r²SCAN predicts that ordered Hf0.5Zr0.5O2 (space group I41/a) has a calculated density of 8.25 g/cm^3, an energy above the lowest-energy combination of other phases of 38 meV/atom and a cohesive energy of 7.64 eV atom⁻¹.
r²SCAN+rVV10 gives a Li3As4O12(001) slab (space group P-1) a semi-local DFT ionization potential (IP) of 9.62 eV and a semilocal EA of 6.47 eV.
r²SCAN+U predicts that NiTc2O8 (space group P213) has a shear modulus of 21 GPa and a modulus of elasticity in tension of 56 GPa.
r²SCAN+D4 gives CuScI4 (space group C2/m) a formation energy from the elements of -0.99 eV atom⁻¹.
r²SCAN predicts that YIrAl2 (space group Cmcm) has a formation energy from the elements of -0.93 eV atom⁻¹.
r²SCAN gives the (116) surface of ScPt2 (space group I41/amd) a work function φ of 4.44 eV.
r²SCAN predicts that MoFe3B4 (space group Pm) has a calculated density of 7.17 g/cm^3, an energy above the lowest-energy combination of other phases of 39 meV/atom, a cohesive energy of 5.84 eV atom⁻¹ and an electronic density of states at the Fermi level N(E_F) of 0.44 per eV per atom.
r²SCAN+rVV10, against HSE06's band edges predicts that an interstitial H atom in Ca3SnTe4 (space group I4/mmm) has a donor energy level below the bottom of the conduction band of 0.79 eV, an acceptor energy level E_A measured from the top of the valence band of 0.38 eV, a trap depth of the deepest defect level, relative to the nearest band edge of 0.38 eV and a H⁺ interstitial formation energy at the valence band edge of 1.60 eV.
r²SCAN+rVV10 predicts that CsHg2 (space group Imma) has an incompressibility of 16 GPa.
r²SCAN+rVV10 predicts that PbGeTeO6 (space group P312) has a magnetic moment of 0.00 μB/atom.
HSE06 predicts that SrSF (space group Cmce) has a calculated E_g^dir of 3.39 eV.
r²SCAN+rVV10 predicts that Se at the Br position in CuAlBr4 (space group Pna21) has a room-temperature linewidth of the acceptor emission band of 0.34 eV.